Simulation summary

compound  symmetry  system  functional  result
Sc2C3  I4/mmm  -  r²SCAN  theoretical bandgap 0.00 eV
orthorhombic ordered GeTe$_{0.5}$Se$_{1.5}$  Cmm2  -  HSE  theoretical minimum direct energy gap 0.13 eV; bandgap calculated with spin–orbit coupling (SOC) 0.24 eV
CaHf2GeO7  Cmcm  -  HSEsol  formation energy from the elements -3.18 eV/atom
rhombohedral Cd$_3$(OH)$_2$Br$_2$Cl$_2$  R$\bar{3}$m  -  HSE06+D3  formation energy from the elements -1.08 eV/atom
orthorhombic Ta$_5$B$_6$  Cmmm  (101)-oriented surface  r²SCAN  surface energy σ 3.09 J/m²
orthorhombic Ba$_6$Al$_2$Te$_3$O$_{18}$  Immm  -  r²SCAN  formation energy from the elements -2.43 eV/atom
tetragonal Sc$_2$TaN$_2$  P4/nmm  (110)-oriented surface  r²SCAN  E$_{vac}$ − E$_F$ 3.35 eV
tetragonal Zr$_4$Nb$_4$Si$_8$Sb$_4$Se$_3$S  P4mm  -  r²SCAN  formation energy from the elements -0.84 eV/atom